[r2SCAN+U shifted to the HSE06 gap] K2UCl5 (Pnma): RI (long-wavelength limit) = 1.74, high-frequency dielectric constant ε∞ = 3.02, refractive index n (λ = 589 nm) = 1.78, optical anisotropy Δn in the long-wavelength limit = 0.020, birefringence at 589 nm = 0.029, Abbe value = 24
[r2SCAN+rVV10] V5S8 (P312): average QTAIM atomic volume of V = 9.2 Å³, average QTAIM atomic volume of S = 20.5 Å³
[r2SCAN meta-GGA] CeRhIrGe2 (P4/nmm): average partial charge on cerium by Bader partitioning = 1.62 e, average partial charge on rhodium by Bader partitioning = -0.64 e, average partial charge on iridium by Bader partitioning = -1.35 e, average partial charge on germanium by Bader partitioning = 0.19 e
[r2SCAN+rVV10] KAmS2 (R-3m): maximum ρλ over the transport axes = 336 ×10⁻¹⁶ Ω m², spin polarization P of the electric current = 100 %
[r2SCAN+U] trirutile-type NiTa2O6: second-order elastic constant C11 = 268 GPa, second-order elastic constant C12 = 178 GPa, second-order elastic constant C13 = 153 GPa, second-order elastic constant C33 = 407 GPa, second-order elastic constant C44 = 89.5 GPa, second-order elastic constant C66 = 197 GPa
[r2SCAN+rVV10] EuAt2 (P-3m1): dE_g/dP = -180 meV/GPa, theoretical band gap volume deformation potential = 2.35 eV, theoretical direct-gap volume deformation potential aV = 2.30 eV, logarithmic volume derivative of the magnetic moment = -0.01, K = 13.0 GPa
[r2SCAN+rVV10] KNaCa2Cl6 (R3): conduction-band density-of-states effective mass = 0.46 m_0, Nc at 300 K = 7.7e+18 per cm³, energy separation between the two lowest conduction bands = 0.60 eV, effective mass of a hole (m*h) = 7.6 m_0, hole density-of-states effective mass = 12 m_0, Nv at 300 K = 9.9e+20 per cm³
[HSE06 hybrid DFT] YInSe3 (R3m): theoretical E_gap = 1.5 eV